Computed values

AgTaHf (P4/nmm, tetragonal) was studied in HSE06, where its average volume per atom equals 19.0 Å3/atom. W3Ta2Mo (Amm2, orthorhombic) was studied in EAM (force field), where its G_VRH equals 115.0 GPa, its E_Hill equals 299.9 GPa, its ν_VRH equals 0.303, its speed of sound (longitudinal, polycrystalline) equals 4.897 km s⁻¹, its polycrystalline transverse sound velocity equals 2.602 km s⁻¹ and its ΘD (elastic) equals 340.4 K. Ga2Zn2O5 (R3m, rhombohedral) was studied in MACE-MPA-0 (machine-learned potential), where its G_VRH equals 46.49 GPa, its E_Hill equals 126.8 GPa, its C11 equals 217.7 GPa, its C12 equals 150.0 GPa, its C13 equals 99.60 GPa and its C33 equals 262.0 GPa. GaTa3 (Pm-3n, cubic) was studied in SevenNet-0 (machine-learned potential), where its G_VRH equals 48.16 GPa, its E_Hill equals 133.3 GPa, its C11 equals 259.5 GPa, its C12 equals 158.3 GPa, its C44 equals 46.59 GPa and its ν_VRH equals 0.384. Within PBEsol, Ti2InTlO7 (C2, monoclinic) is found to have a static dielectric constant of 16.0. La2InFeO6 (R-3) was studied in PBEsol (remark: not the ground state), where its average volume per atom equals 13.0 Å3/atom. Nb2Ta3 (C2/m) was studied in PBEsol (remark: without LO-TO splitting), where its highest optical phonon frequency at Γ equals 181 cm-1. Au3Ca2Si (Pmm2, orthorhombic) was studied in vdW-DF-cx, where its density of states within about 0.2 eV of the Fermi energy equals 0.378 states/eV per atom.